{"formula": "aminated m-HfO2(001) with 3.8 bridging NH2/nm² and 3.8 bridging OH/nm²", "case": "surface Hf atom (bonded to 5 O and N, and to F of the adsorbate; 1.3 Å below the adsorbate-free surface's top heavy atom) beside intact adsorbed SiF4, coverage 0.95 per nm²", "xc": "HSE06 ΔSCF on r²SCAN+rVV10 geometries", "remark": "its lab check passed, but had no case like this; the surface is metastable, as it has a lower form; its calibration, in a metal, may not carry over; less sure for a transition metal in a compound", "Hf 4f7/2 core-level binding energy (CLBE, from the surface's pre-adsorption vacuum level, aligned to one measured peak) [eV]": 21.00}